Computed values

Q: What does HSE06-D3(BJ)//r2SCAN+rVV10 give for the reaction O-H* + WF6 → O-WF5* + HF at a full inhibitor layer of (dimethylamino)trimethylsilane (bound by SiMe3(NMe2) + H* → SiC3H9* + C2H7N; 2.8 per nm²), less one molecule per cell, on amorphous SiO2 with 4.1 OH per 100 Å² of surface (1.45 nm² supercell) (remark: not checked against measurements; one patch of a glass that a learned potential made; the slab has a lower form)?
A: The transition-state level, with the zero of energy at the separated reactants is 0.70 eV, the energy barrier with respect to the adsorbed state is 1.17 eV, the change in transition-state energy due to the inhibitor (inhibited − uninhibited, most favorable site on each) is 0.62 eV, the ΔE_rxn (separated reactants → adsorbed products) is 0.14 eV and the reaction energy from the separated reactants to the separated products is 0.03 eV.